Formula, Symmetry, System, Theory, Formation energy from the elements [eV atom⁻¹], measured
half-Heusler TiNiSn, -, -, r2SCAN+rVV10, -0.60, -
NiRh2Te6, P-31m, -, DFT (r2SCAN), -0.38, -
LaNi, Pm-3m, -, DFT (r2SCAN), -0.17, "LaNi (CrB type, Cmcm): formation enthalpy = -0.257 eV/atom"
PdAu2TiO6, "C2/m, no. 12", -, rev-vdW-DF2, -1.02, -
BaPbTi2O6, I4mm, -, DFT (r2SCAN), -2.98, -
TbNi2B6, "Immm, no. 71", -, DFT-PBEsol, -0.42, -
TiW2B4, "Immm, no. 71", -, DFT (r2SCAN), -0.69, -
BaPbSi2O6, P21, -, r2SCAN+rVV10, -2.83, -
TaOF3, "Cmcm, no. 63", -, r2SCAN+rVV10, -3.44, -
Pb5Sn4Te10, P4/m, -, DFT (r2SCAN), -0.33, -
Ir5Ga4Sn, "I4mm, no. 107", -, DFT (r2SCAN), -0.35, -
LuUO4, "P4/mmm, no. 123", -, DFT (r2SCAN), -3.73, -
Nb5AlSn3, "P6_3/mcm, no. 193", -, DFT (r2SCAN), -0.23, -
ScNiB4, "Cmmm, no. 65", -, DFT (r2SCAN), -0.60, -
BaSO4, "R3m, no. 160", -, DFT (r2SCAN), -2.37, "BaSO4 (Pnma): formation enthalpy = -1473.2 kJ/mol, or -2.5448 eV/atom (298 K)"
Na4SiO4, "I4_1/a, no. 88", -, DFT (r2SCAN), -2.15, Na4SiO4 (P-1): formation enthalpy = -503.5 kcal/mol (298 K)
K4CdBeO4, I222, -, DFT (r2SCAN), -1.57, -
ZrVGe, "I4/mmm, no. 139", -, r2SCAN+rVV10, -0.77, -
CaPbCl4, "C2/m, no. 12", -, vdW-DF-cx, -1.91, -
AgPaTe3, Cmcm, -, r2SCAN+rVV10, -0.69, -
CsPdPtS3, "C2/m, no. 12", -, r2SCAN+rVV10, -0.80, -
Y2H3S, "P4/nmm, no. 129", -, r2SCAN+rVV10, -1.28, -
LaAuSi, P-6m2, -, r2SCAN+rVV10, -0.92, -
LuTeBr, "C2/m, no. 12", -, r2SCAN+D4, -1.76, -
K3BiS3, "P2_13, no. 198", -, r2SCAN+rVV10, -1.15, -
CaAl4, "I4/mmm, no. 139", -, DFT (r2SCAN), -0.22, -
Ir3B2, "I4/mmm, no. 139", -, DFT (LDA), -0.10, -
WReGa, "P4/nmm, no. 129", -, DFT (r2SCAN), -0.07, -
Li2MgSi, "F-43m, no. 216", NM calculation, DFT (r2SCAN), -0.26, -
SnSe, "Cmc2_1, no. 36", -, r2SCAN+rVV10, -0.47, "SnSe (Pnma): formation enthalpy = -21.7 kcal/mol (298 K, hot-zone calorimetry)"
K2HfCl6, "P2_1/c, no. 14", -, r2SCAN+rVV10, -2.32, "K2HfCl6 (Fm-3m): formation enthalpy = -1957 kJ/mol, or -2.254 eV/atom (298 K)"
ZrPtAu, "Pnma, no. 62", -, DFT (r2SCAN), -0.96, -